With HSE06 ΔSCF on r2SCAN+rVV10 geometries, we obtain for a surface O atom (bonded to H and 2 Zn; 0.2 Å above the adsorbate-free surface's top heavy atom) beside the adsorbed product of the step O-GaMe2* + H2O → O-GaMe(OH)* + CH4 (earlier: GaMe3 binds at O-H and loses Me as CH4) on hydroxylated (0001) surface of wurtzite ZnO with 5.6 bridging OH groups per nm² (adsorption density 0.92 nm⁻²) (remark: its lab check passed, but had no case like this; the slab has an unscreened polarization field; the slab's own field lowers the top's lines by roughly 0.2 eV against the substrate's; the product may have lower forms) an O 1s binding energy (referenced to the vacuum level of the adsorbate-free surface, calibrated to one measured line) of 534.45 eV and an O 1s core-level shift with respect to the substrate line of 1.34 eV.
With HSE06 ΔSCF on r2SCAN+rVV10 geometries, we obtain for a surface O atom (bonded to O and 3 La; 2.6 Å below the adsorbate-free surface's top heavy atom) beside reacted Cl2 (split into 2 × Cl (on La)) on hydroxylated hexagonal La2O3(0001), with 10.0 OH per nm² (coverage 0.83 per nm²) (remark: its lab check passed, but had no case like this; one of several forms of this termination; the surface is metastable, as it has a lower form; other products may be lower; a little less sure, as it converged slowly) an O 1s binding energy (referenced to the vacuum level of the adsorbate-free surface, calibrated to one measured line) of 534.90 eV.
Calculations on an O atom (in C4H13N2OTi; bonded to H and Ti; donating an H bond to O) of the adsorbed product of the step O-Ti(NMe2)3* + H2O → O-Ti(NMe2)2(OH)* + HNMe2 (earlier: Ti(NMe2)4 binds at O-H and loses NMe2 as HNMe2) on amorphous InGaZnO4 with 6.9 OH groups/nm² (adsorption density 0.86 nm⁻²) with PBEsol ΔSCF on r2SCAN+rVV10 geometries (remark: its lab check passed, but had no case like this; one small patch, and a learned potential made the glass; the surface is metastable, as it has a lower form; the product may have lower forms) yield an O 1s binding energy (referenced to the vacuum level of the adsorbate-free surface, calibrated to one measured line) of 535.43 eV and an O 1s core-level shift with respect to the substrate line of 0.79 eV.
Calculations on a surface O atom (bonded to H and Zr, and to Al of the adsorbate; 0.9 Å above the adsorbate-free surface's top heavy atom) beside intact adsorbed AlEt3 on hydroxylated (-111) face of monoclinic-phase ZrO2 bearing 4.5 bridging OH groups per square nanometer (adsorption density 0.75 nm⁻²) with HSE06 ΔSCF on r2SCAN+rVV10 geometries (remark: its lab check passed, but had no case like this; a bond of the surface opens) yield an O 1s binding energy (referenced to the vacuum level of the adsorbate-free surface, calibrated to one measured line) of 536.42 eV and an O 1s core-level shift with respect to the substrate line of 1.79 eV.
Calculations on an O atom (bonded to C, and to Hf of the surface) of intact adsorbed COS on surface-hydroxylated m-HfO2(-111) (2.3 OH_t and 2.3 OH_br per nm²) (adsorption density 0.76 nm⁻²) with HSE06 ΔSCF on r2SCAN+rVV10 geometries (remark: its lab check passed, but had no case like this; at best metastable, as a reacted form is lower) yield an O 1s binding energy (referenced to the vacuum level of the adsorbate-free surface, calibrated to one measured line) of 536.99 eV and an O 1s core-level shift with respect to the substrate line of 1.80 eV.
With PBEsol ΔSCF on r2SCAN+rVV10 geometries, we obtain for an O atom (in C6O5W; bonded to C; O-C 1.15 Å; one of 2 alike) of reacted W(CO)6 (split into C6O5W (on Si and Ti) and O (on Si and Ti)) on clean C54-TiSi2(001) (adsorption density 0.64 nm⁻²) (remark: its lab check passed, but had no case like this; the thin slab distorts; the surface is metastable, as it has a lower form; other products may be lower; a charge-transfer final state, so the main line may lie higher) a binding energy of the O 1s photoemission line (zero at the Fermi level, calibrated using one measured line) of 532.78 eV.
With PBEsol ΔSCF on r2SCAN+rVV10 geometries, we obtain for an O atom (bonded to C and Ti, and to Mg of the surface; one of 4 alike) of intact adsorbed Ti(OiPr)4 on bare, unpassivated (100) MgO (adsorption density 0.57 nm⁻²) (remark: its lab check passed, but had no case like this) an O 1s binding energy (referenced to the vacuum level of the adsorbate-free surface, calibrated to one measured line) of 535.56 eV and an O 1s core-level shift with respect to the substrate line of 1.53 eV.
With PBEsol ΔSCF on r2SCAN+rVV10 geometries, we obtain for an O atom (in C5O5W; bonded to C; 3.6 Å above the adsorbate-free surface's top heavy atom; one of 4 alike) of the adsorbed product of the step W(CO)6 → W(CO)5* + CO on hydroxylated α-cristobalite SiO2(101) (single silanols, 4.9 OH/nm²) (adsorption density 0.61 nm⁻²) (remark: its lab check passed, but had no case like this; the product may have lower forms) an O 1s binding energy (referenced to the vacuum level of the adsorbate-free surface, calibrated to one measured line) of 538.76 eV and an O 1s core-level shift with respect to the substrate line of 0.82 eV.
Calculations on an O atom (bonded to N and Si of the surface) of adsorbed atomic O on β-Si3N4(10-10) with 4.5 NH2 and 4.5 NH per nm² (coverage 0.76 per nm²) with HSE06 ΔSCF on r2SCAN+rVV10 geometries (remark: its lab check passed, but had no case like this; at best metastable, as a reacted form is lower; a bond of the surface opens; less sure, as electrons probably drifted into a level that the hole pulls down) yield an O 1s binding energy (referenced to the vacuum level of the adsorbate-free surface, calibrated to one measured line) of 536.47 eV.
Calculations on an O atom (bonded to Ru; one of 2 alike) of intact adsorbed RuO4 on (2×1)-reconstructed Si0.5Ge0.5(100) with each dimer atom capped by a single Cl (adsorption density 0.82 nm⁻²) with HSE06 ΔSCF on r2SCAN+rVV10 geometries (remark: its lab check passed, but had no case like this; one random arrangement of the alloy; at best metastable, as a reacted form is lower; a bond of the surface opens; less sure, as electrons probably drifted into a level that the hole pulls down) yield an O 1s binding energy (referenced to the vacuum level of the adsorbate-free surface, calibrated to one measured line) of 536.16 eV.
Calculations on a surface O atom (bonded to 2 Al, and to Si of the adsorbate; 0.2 Å above the adsorbate-free surface's top heavy atom) beside reacted SiMe3(NMe2) (split into C4H12NSi (on Al and O) and CH3 (on Al)) on bare a-Al2O3 (adsorption density 0.90 nm⁻²) with PBEsol ΔSCF on r2SCAN+rVV10 geometries (remark: its lab check passed, but had no case like this; one small patch, and a learned potential made the glass; other products may be lower) yield an O 1s binding energy (referenced to the vacuum level of the adsorbate-free surface, calibrated to one measured line) of 537.60 eV and an O 1s core-level shift with respect to the substrate line of 0.71 eV.
With PBEsol ΔSCF on r2SCAN+rVV10 geometries, we obtain for a surface O atom (bonded to 2 H and Ta; donating an H bond to Cl; 2.0 Å below the adsorbate-free surface's top heavy atom) beside the adsorbed product of the step O-H* + TaCl5 → O-TaCl4* + HCl on amorphous Ta2O5 with 4.7 OH groups/nm² (adsorption density 0.79 nm⁻²) (remark: its lab check passed, but had no case like this; one small patch, and a learned potential made the glass; the surface is metastable, as it has a lower form; the product may have lower forms) an O 1s binding energy (referenced to the vacuum level of the adsorbate-free surface, calibrated to one measured line) of 538.42 eV and an O 1s core-level shift with respect to the substrate line of 3.08 eV.
Calculations on an added O atom (bonded to 4 Ta at 1.99 to 2.07 Å; 3.2 Å into the electrode from the electrode's outer plane) at interstitial O (3.2 Å into the electrode from the electrode's outer plane) in a stack of TaN(001)/amorphous HfO2/TaN(001) with an excess of 4.8 O atoms nm⁻² with PBEsol ΔSCF on r2SCAN geometries (remark: atoms' shifts narrowly missed their lab check; one small model of the interface; the stack has a lower, rebuilt form; includes a wider rearrangement of the stack) yield an O 1s CEBE (zero at EF, scale calibrated to one measured line) of 531.72 eV.
Calculations on the mean line of the regular O atoms inside the amorphous SiO2 on the channel's lower face in a stack of HfO2/SiO2 gate stack on Si0.5Ge0.5(001) biaxially strained to Si with PBEsol ΔSCF on HSE06 geometries (remark: one small model of the interface; the alloy is an ordered stand-in; includes this model's interface dipole) yield an O 1s BE referenced to the Si0.5Ge0.5 VBM (calibrated to a single experimental peak) of 532.89 eV.
Calculations on an O atom (bonded to N, and to Ru of the surface) of intact adsorbed Co(CO)3(NO) on bare Ru(0001) (coverage 0.99 per nm²) with RPBE ΔSCF on r2SCAN+rVV10 geometries (remark: its lab check passed, but had no case like this; partly dissociated, with a bond stretched by over 18%) yield a binding energy of the O 1s photoemission line (zero at the Fermi level, calibrated using one measured line) of 530.65 eV.
With HSE06 ΔSCF on r2SCAN+rVV10 geometries, we obtain for a surface O atom (bonded to 2 Ti, and to B of the adsorbate; level with the adsorbate-free surface's top heavy atom) beside intact adsorbed BF3 on bare anatase TiO2(101) (coverage 0.86 per nm²) (remark: its lab check passed, but had no case like this) an O 1s binding energy (referenced to the vacuum level of the adsorbate-free surface, calibrated to one measured line) of 536.41 eV and an O 1s core-level shift with respect to the substrate line of 0.77 eV.